HSE06 + SOC run on moganite (SiO2) in C2/c, electrons finished: Seebeck coefficient at 600 K (doping 1e+18 per cm³) = -493 μV/K, Seebeck coefficient at 600 K (doping 1e+19 per cm³) = -298 μV/K, Seebeck coefficient at 600 K (doping 1e+20 per cm³) = -124 μV/K
HSE06 + SOC run on CrB-type VB in Cmcm, holes finished: Seebeck coefficient at 600 K (doping 1e+18 per cm³) = -31 μV/K, Seebeck coefficient at 600 K (doping 1e+19 per cm³) = -31 μV/K, Seebeck coefficient at 600 K (doping 1e+20 per cm³) = -31 μV/K, Seebeck coefficient at 600 K (doping 1e+21 per cm³) = -32 μV/K